First-principles data

When a Zn atom (bonded to 4 O; 3.43 Å from the defect) at interstitial H (charge -1; as a hydroxyl; nearest metals Zn at 2.5 Å, In at 2.7 Å, In at 2.9 Å, In at 2.9 Å and In at 3.1 Å) in amorphous In-Zn oxide (In:Zn = 5:1) is calculated with r2SCAN (remark: such values missed their lab check; a learned potential made the glass; it may ionize in a larger cell; metals trap two of the electrons, and in HSE06 such forms are almost never as stable as charge +1; includes a lasting rearrangement of the glass), the C_Q (e²qQ/h) of ⁶⁷Zn is -24.2 MHz and the η (EFG) is 0.19.

We ran r2SCAN on HSE06 geometries on Nb_{Si} in β-silicon nitride in #176 (charge 0, spin 1/2, about Cs symmetry, nucleus: N with 2 Si at 1.69 to 1.70 Å and 1 Nb at 1.95 Å, 1.95 Å from the atom with the most spin) (remark: in a test radical the isotropic part was over 25% off the all-electron value) and found that its ¹⁴N Fermi contact hyperfine constant is -2.52 MHz and its nitrogen-14 anisotropic hyperfine parameter (A∥ − a)/2 is 1.22 MHz.

When an In atom (bonded to 5 O; 3.64 Å from the defect) at interstitial H (charge +1; as a hydroxyl; nearest metals Zn at 2.3 Å, In at 2.6 Å, In at 2.7 Å, In at 2.8 Å and In at 3.0 Å) in amorphous In-Zn-O with In:Zn = 2:1 is calculated with LAK on r2SCAN geometries (remark: such values missed their lab check, which had only other elements; a learned potential made the glass), the ¹¹⁵In C_Q is 177 MHz.

When a vacuum-separated ZrO2 (210) slab containing 12 cation planes and constructed from the antipolar orthorhombic structure (space group Pbca) (indices in the a, b, c = 10.1, 5.3, 5.1 Å setting, adsorbate-free) is calculated with r2SCAN+rVV10 (remark: not checked against measurements), the effective coordination number (ECN) in cation layer 1 from the surface, top and bottom averaged is 5.3, the effective coordination number (ECN) in cation layer 2 from the surface, top and bottom averaged is 6.7, the effective coordination number (ECN) in cation layer 3 from the surface, top and bottom averaged is 6.9, the effective coordination number (ECN) in cation layer 4 from the surface, top and bottom averaged is 6.8, the effective coordination number (ECN) in cation layer 5 from the surface, top and bottom averaged is 6.9 and the effective coordination number (ECN) in cation layer 6 from the surface, top and bottom averaged is 6.8.

We ran DD-RSH-CAM on W_{Al} in normal spinel magnesium aluminate and found that its E_ZPL (electron capture, initial charge +2) is 5.15 eV, its relaxation energy E_rel (electron capture, initial charge +2) is 1.34 eV, its average phonon energy ⟨ħω⟩ for electron trapping at a defect of charge +2 is 91 meV, its S (Huang–Rhys, lower bound) for e⁻ capture at q = +2 is 14.7, its classical electron capture barrier for charge state +2 is 2.70 eV and its peak emission energy Eem for electron capture at charge +2 (if radiative) is 3.81 eV.

We ran ωB97M-V/SMD//B3LYP-D4 on the wet-etch reaction in which HF in water breaks the Si-Si bond of silicon modeled as a SiF3-SiH2F cluster (3 additional explicit H₂O, etchant at 1 mol L⁻¹, associative reaction path) (remark: this method missed its lab check) and found that its largest free energy barrier at 25 °C measured from the reactants or any preceding on- or off-pathway minimum is 100.2 kJ mol⁻¹, its log10 of the pseudo-first-order Eyring rate constant per bond in s⁻¹ at 25 °C and 1 mol/L etchant is -4.8 and its Eyring log(k2/M⁻¹ s⁻¹) per bond at 25 °C and infinite dilution is -3.0.

When the reaction Ir(CH2CHCHCH2)(Cp)* → Ir(Cp)* + CH2CHCHCH2* on Ir(211) precovered with 7.7 NH per nm² (1.82 nm² cell) is calculated with harmonic transition-state theory on r2SCAN+rVV10//rev-vdW-DF2 (remark: the same calculation in rev-vdW-DF2 missed its lab check on clean surfaces' barriers; the barrier may be too high, as the path starts above the reactants' lowest state; may be too fast, as any rise to the separated fragments isn't counted), the log10 of the forward rate constant in s⁻¹ at 200 °C is 10.2, the log10 of the forward rate constant in s⁻¹ at 300 °C is 10.6 and the log10 of the forward rate constant in s⁻¹ at 400 °C is 11.0.

We ran HSE06 ΔSCF on r2SCAN geometries on an Y_{Hf}-Cu_{i} pair in monoclinic hafnia (charge -2, atom: Cu with 4 O at 1.94 to 2.47 Å and 5 Hf at 2.55 to 2.82 Å, part of the defect) (remark: such values missed their lab check, which had only other elements) and found that its Cu 2p XPS chemical shift vs. Cu on the Hf site (q = -3) is 2.23 eV.

When Re_{In} in cubic InAl3P4 in #215 (alloy with an ordered atomic arrangement) is calculated with DD-RSH-CAM, the r_min(Re–P), charge state q = +2 is 2.30 Å, the magnitude of the Re displacement from its lattice site for defect charge +2 is 0.02 Å, the r_min(Re–P), charge state q = +1 is 2.31 Å, the magnitude of the Re displacement from its lattice site for defect charge +1 is 0.01 Å, the r_min(Re–P), charge state q = 0 is 2.31 Å and the magnitude of the Re displacement from its lattice site for defect charge 0 is 0.00 Å.

When the reaction Co(Me-amd)* + H* → Co* + HMe-amd* on Co/Si-terminated CoSi2(110) (HMe-amd: N,N'-dimethylacetamidine, Me-amd: N,N'-dimethylacetamidinate) is calculated with harmonic transition-state theory on RPBE//rev-vdW-DF2, the log10 of the forward rate constant in s⁻¹ at 200 °C, per site at unit coverages is 2.1, the log10 of the forward rate constant in s⁻¹ at 300 °C, per site at unit coverages is 4.1, the log10 of the forward rate constant in s⁻¹ at 400 °C, per site at unit coverages is 5.4 and the log10 kb (s⁻¹ per site, unit coverages) at 300 °C is 3.8.

When the aqueous cleavage of the B-N bond of B(OH)2-NHBH2 (a cluster model of boron nitride) by water (neat H₂O, associative path, 3 added explicit H₂O) is calculated with ωB97M-V/SMD//B3LYP-D4 (remark: this method missed its lab check; a structure keeps a stray imaginary mode), the electronic energy ΔE of the first intermediate (an adduct) with the separated reactants as zero is -1.4 kJ mol⁻¹.

When an ordered monolayer of the phosphonic acid C7H9O3P (R-PO(OH)2 → RPO3H* + ½ H2, R = benzyl) on pristine TiN(100) (3.2 molecules/nm², 2 per cell) is calculated with rev-vdW-DF2 (remark: this kind of calculation missed its lab check; such tilts were far too large), the average cant angle of the tails, measured from the surface normal is 49.5 degrees.